Calculated properties

[r2SCAN+rVV10] WSi2(110) on an α-W(111) substrate: work of separation per unit area = 4.83 J/m^2, minimum atom–atom distance between film and substrate = 2.38 Å, contact potential difference Φ(WSi2) − Φ(W) = 0.0289 eV
[r2SCAN+rVV10] RbH(100) on a MgO(100) substrate: work of separation per unit area = 0.350 J/m^2, minimum atom–atom distance between film and substrate = 2.48 Å, interface dipole potential = -1.62 eV
[r2SCAN+rVV10] ScPt(110) on a HfGe2(021) substrate: work of separation per unit area = 2.25 J/m^2, minimum atom–atom distance between film and substrate = 2.47 Å, contact potential difference Φ(ScPt) − Φ(HfGe2) = -0.989 eV
[r2SCAN+rVV10 with HSE06 band edges] LiI(100)/Si(110) interface, fit 2: VBO (LiI − Si) = -1.82 eV, CBO (LiI − Si) = 2.03 eV
[r2SCAN+rVV10] BaHI(001) on an AlInP2(112) [zincblende (110)] substrate: work of separation per unit area = 0.193 J/m^2, minimum atom–atom distance between film and substrate = 3.30 Å, interface dipole potential = -0.294 eV
[HSE06 with r2SCAN's spin-orbit shift] 1L-SrFI/1L-GaSe: computed bandgap of GaSe = 2.98 eV, computed bandgap of SrFI = 5.42 eV
[r2SCAN+rVV10 with HSE06 band edges] film of Cu(100) on Pb2ZrTiO6(110) [perovskite (100)] (remark: this method failed a lab check: a barrier's change between two metals on one substrate): p-type Schottky barrier = 2.78 eV
[r2SCAN+rVV10] TbMg(110) on a La4Ti3O12(10-14) substrate, fit 4: minimum atom–atom distance between film and substrate = 2.06 Å, interface dipole potential = 0.962 eV
[r2SCAN+rVV10] NiAl(110) on TaN-ended Ta2N(−12−11) (ε-Fe2N structure): metal–substrate distance = 2.12 Å
[r²SCAN] Al-doped Cu at 500 K: segregation free energy at grain boundaries (ΔF_seg) = -0.134 eV, ΔE_seg (deepest site) = -0.232 eV, change in crystal volume due to one solute atom = 2.64 Å3
[r2SCAN+rVV10 with HSE06 band edges] film of AlB2-type YSi2(11-20) on AlAs(110) (remark: this method failed a lab check: a barrier's change between two metals on one substrate): n-type Schottky barrier = 0.722 eV, p-type Schottky barrier = 1.26 eV
[r2SCAN+rVV10 with HSE06 band edges] Fm-3m K2Pt(111) on P63/mmc MoTe2(0001), fit 2: VBO (K2Pt − MoTe2) = 0.642 eV, CBO (K2Pt − MoTe2) = 1.26 eV